Calculated properties

Formula  Symmetry  Case  Theory  Remark  Lowest resonant phonon-scattering frequency, sharp or broad, from the scattering phase shifts [THz]
cubic boron monoarsenide  F-43m  Ti on the B site, charge-neutral, 1 unpaired spin, Ti relaxed off-center to an interstitial-like position next to a vacancy  PBEsol (partly with r2SCAN force constants) + T-matrix  not checked against measurements; leaves out scattering by the defect's spin or reorientation; rough, as its electronic state depends on the k-points; sensitive to a small gap between the defect's levels  2.3
4H-carborundum  -  Mo on the Si site, 4H structure, k site of the Si sublattice, charge state 0, 2S = 2  HSE06 (partly with r2SCAN force constants) + T-matrix  not checked against measurements; leaves out scattering by the defect's spin or reorientation; from a small supercell, whose images affect the defect strongly  3.6
indium(III) nitride  -  Ti on the In site, in the q = +1 charge state  PBEsol (partly with r2SCAN force constants) + T-matrix  not checked against measurements; the defect's scattering is probably a little low; a charged defect's resonance can depend on the cell's size; from a small supercell, whose images affect the defect strongly; the host's gap nearly or wholly closes in this functional  4.7
ZnInGaO4  R3m  Na on Ga's site, ordered model, charge -2  r2SCAN + T-matrix  not checked against measurements; the defect's scattering is probably a little low; a charged defect's resonance can depend on the cell's size; the real, disordered material conducts heat much less well  2.3